Computed values

gamma-AlTi | hybrid DFT (HSE06) (remark: not checked against measurements) | a-axis ρ₀λ figure of merit in the constant-mean-free-path approximation: 8.85 ×10⁻¹⁶ Ω m² | (ρ₀λ)_c, constant mean free path: 11.7 ×10⁻¹⁶ Ω m² | direction-averaged ρ₀λ product (constant mean free path approximation): 9.64 ×10⁻¹⁶ Ω m²
Ni2Ge (P6_3/mmc), after r2SCAN structural relaxation | DFT (r2SCAN) (remark: the lattice has imaginary phonons at 295 K in one or more functionals) | a-axis ρ₀λ figure of merit in the constant-mean-free-path approximation: 7.54 ×10⁻¹⁶ Ω m² | (ρ₀λ)_c, constant mean free path: 11.0 ×10⁻¹⁶ Ω m² | ρλ product (constant mean free path, from the direction-averaged conductivity): 8.42 ×10⁻¹⁶ Ω m²
MoSi2-type AlAu2, after r2SCAN structural relaxation | DFT-PBEsol (remark: the lattice has imaginary phonons at 295 K in one or more functionals) | a-axis ρ₀λ figure of merit in the constant-mean-free-path approximation: 10.0 ×10⁻¹⁶ Ω m² | (ρ₀λ)_c, constant mean free path: 14.1 ×10⁻¹⁶ Ω m² | ρλ product (constant mean free path, from the direction-averaged conductivity): 11.1 ×10⁻¹⁶ Ω m²
PdTiGe (P-62m), after r2SCAN structural relaxation | hybrid DFT (HSE06) | a-axis ρ₀λ figure of merit in the constant-mean-free-path approximation: 77.5 ×10⁻¹⁶ Ω m² | (ρ₀λ)_c, constant mean free path: 52.4 ×10⁻¹⁶ Ω m² | ρλ product (constant mean free path, from the direction-averaged conductivity): 66.8 ×10⁻¹⁶ Ω m²
PtCaSi (P2_13), after r2SCAN structural relaxation | DFT (r2SCAN) | ρλ at constant λ: 37.3 ×10⁻¹⁶ Ω m²
RhB (P6_3/mmc) | DFT-PBEsol (remark: not checked against measurements) | a-axis ρ₀λ figure of merit in the constant-mean-free-path approximation: 22.2 ×10⁻¹⁶ Ω m² | (ρ₀λ)_c, constant mean free path: 12.6 ×10⁻¹⁶ Ω m² | direction-averaged ρ₀λ product (constant mean free path approximation): 17.7 ×10⁻¹⁶ Ω m²
L21 AlZrNi2 | LAK (remark: not checked against measurements; the lattice has imaginary phonons at 295 K in one or more functionals) | ρλ at constant λ: 9.73 ×10⁻¹⁶ Ω m²
La5Pb3P (P63/mcm), r2SCAN structure | r2SCAN + spin-orbit coupling (remark: its Fermi surface is small, so slight doping could change this greatly) | a-axis ρ₀λ figure of merit in the constant-mean-free-path approximation: 417 ×10⁻¹⁶ Ω m² | (ρ₀λ)_c, constant mean free path: 344 ×10⁻¹⁶ Ω m² | ρλ product (constant mean free path, from the direction-averaged conductivity): 389 ×10⁻¹⁶ Ω m²
T2-phase Ta5GeB2, after r2SCAN structural relaxation | DFT-PBEsol | a-axis ρ₀λ figure of merit in the constant-mean-free-path approximation: 18.0 ×10⁻¹⁶ Ω m² | (ρ₀λ)_c, constant mean free path: 22.0 ×10⁻¹⁶ Ω m² | ρλ product (constant mean free path, from the direction-averaged conductivity): 19.2 ×10⁻¹⁶ Ω m²
C49 TiSi2, structure optimized with r2SCAN, axes chosen so that b > c > a | DFT-PBEsol | a-axis ρ₀λ figure of merit in the constant-mean-free-path approximation: 18.6 ×10⁻¹⁶ Ω m² | ρ₀λ product along b (constant mean free path approximation): 39.8 ×10⁻¹⁶ Ω m² | (ρ₀λ)_c, constant mean free path: 18.3 ×10⁻¹⁶ Ω m² | ρλ product (constant mean free path, from the direction-averaged conductivity): 22.5 ×10⁻¹⁶ Ω m²
Ga6La (P4/nbm), after r2SCAN structural relaxation | r2SCAN + spin-orbit coupling | a-axis ρ₀λ figure of merit in the constant-mean-free-path approximation: 23.5 ×10⁻¹⁶ Ω m² | (ρ₀λ)_c, constant mean free path: 56.4 ×10⁻¹⁶ Ω m² | ρλ product (constant mean free path, from the direction-averaged conductivity): 29.2 ×10⁻¹⁶ Ω m²
Pt3Ta (Pmmn), structure optimized with r2SCAN, axes chosen so that b > c > a | DFT (r2SCAN) | a-axis ρ₀λ figure of merit in the constant-mean-free-path approximation: 12.9 ×10⁻¹⁶ Ω m² | ρ₀λ product along b (constant mean free path approximation): 12.8 ×10⁻¹⁶ Ω m² | (ρ₀λ)_c, constant mean free path: 29.7 ×10⁻¹⁶ Ω m² | ρλ product (constant mean free path, from the direction-averaged conductivity): 15.9 ×10⁻¹⁶ Ω m²
rock-salt YSb (Fm-3m), after r2SCAN structural relaxation | hybrid DFT (HSE06) (remark: without dispersion, so weakly bound layers or chains may lie too far apart) | ρλ at constant λ: 86.5 ×10⁻¹⁶ Ω m²
orthorhombic PdSi | RPBE (remark: not checked against measurements) | a-axis ρ₀λ figure of merit in the constant-mean-free-path approximation: 11.3 ×10⁻¹⁶ Ω m² | ρ₀λ product along b (constant mean free path approximation): 15.1 ×10⁻¹⁶ Ω m² | (ρ₀λ)_c, constant mean free path: 17.1 ×10⁻¹⁶ Ω m² | direction-averaged ρ₀λ product (constant mean free path approximation): 14.0 ×10⁻¹⁶ Ω m²
AlB2-type VB2 | DFT-PBEsol (remark: not checked against measurements) | a-axis ρ₀λ figure of merit in the constant-mean-free-path approximation: 7.57 ×10⁻¹⁶ Ω m² | (ρ₀λ)_c, constant mean free path: 6.25 ×10⁻¹⁶ Ω m² | direction-averaged ρ₀λ product (constant mean free path approximation): 7.07 ×10⁻¹⁶ Ω m²
beta-Mn-type Al2Mo3C, after r2SCAN structural relaxation | DFT-PBEsol | ρλ at constant λ: 23.5 ×10⁻¹⁶ Ω m²